{"compound": "Nb2CN", "space_group": "Cmc21", "system": "(110)-oriented surface, film thickness 4.1 Å", "method": "MS-B86bl", "N(E) within ~0.2 eV of EF [states/eV per atom]": 0.605}
{"compound": "Ca3Pt4Ga4", "space_group": "I-42m", "system": "Hg substituting for Ga, 1 in 12", "method": "HSE06", "N(E) within ~0.4 eV of EF [states/eV per atom]": 0.294}